When Pb$_{4}$S$_{2}$SeTe in R3m is calculated with PBE (remark: doubtful), the hole effective mass m$_{h}$* harmonically averaged over directions is 0.145 mₑ.